## Fe₇Rh intermetallic in R3̄m, no. 166, neutral Fe vacancy (next to 11 Fe and 3 Rh), calculated in a cell of 32 atoms
r²SCAN results
mean radial shift ⟨Δr⟩ of the defect's first neighbours (negative if inward): -0.036 angstrom
maximum host-atom displacement: 0.115 angstrom

## EuCu2Si2 in I4/mmm
PBEsol results
formation energy from the elements: -0.56 eV/atom

## Ga₅PAs₃Sb(010) surface in Cm, no. 8, 8.1 Å thick film
SG4 results
remark: doubtful: it includes the strain energy of another functional's geometry
surface formation energy: 0.62 J m-2

## PdAg2 in Pnma
r²SCAN+D3(BJ) results
density of states within about 0.4 eV of the Fermi energy: 0.325 states/eV per atom